Computed values

| Formula | System | Method | Remark | Result |
|---|---|---|---|---|
| dried a-SiO2 with strained, exposed Si atoms and 1.4 free OH groups per nm² | C atom (in C2H3O2; bonded to 2 O and C) of reacted acetic acid (split into C2H3O2 (on Si) and H (on O)), surface coverage 0.69 nm⁻² | r²SCAN+rVV10 | one small patch, and a learned potential made the glass; the surface is metastable, as it has a lower form; other products may be lower | shortest C–O bond 1.21 angstrom; longest C–O bond 1.36 angstrom; carbon–carbon bond length 1.49 angstrom; height relative to the topmost heavy atom of the surface before adsorption 1.0 angstrom |
| bare Si(100), with buckled dimers (p(2×2)) | C atom (bonded to 2 O and C, and to Si of the surface) of intact adsorbed acetic acid, coverage 0.85 per nm² | r²SCAN+rVV10 | - | shortest C–O bond 1.39 angstrom; longest C–O bond 1.44 angstrom; carbon–carbon bond length 1.50 angstrom; interatomic distance of the C-Si bond (adsorbate to substrate) 2.03 angstrom; height relative to the topmost heavy atom of the surface before adsorption 1.5 angstrom |
| Ir(111)-(2×2) with 0.25 ML of O in fcc sites | C atom (in C2F3O2; bonded to 2 O and C) of reacted CF3COOH (split into C2F3O2 (on Ir) and H (on O)), surface coverage 0.98 nm⁻² | r²SCAN+rVV10 | other products may be lower | shortest C–O bond 1.25 angstrom; longest C–O bond 1.26 angstrom; carbon–carbon bond length 1.54 angstrom; height relative to the topmost heavy atom of the surface before adsorption 1.4 angstrom |
| hydroxylated m-HfO2(-111) with terminal and bridging OH coverages of 2.3 and 2.3 nm⁻² | C atom (in C2H3O2; bonded to 2 O and C) of reacted acetic acid (split into C2H3O2 (on Hf) and H (on O)), surface coverage 0.76 nm⁻² | r²SCAN+rVV10 | other products may be lower | shortest C–O bond 1.25 angstrom; longest C–O bond 1.28 angstrom; carbon–carbon bond length 1.50 angstrom; height relative to the topmost heavy atom of the surface before adsorption 0.8 angstrom |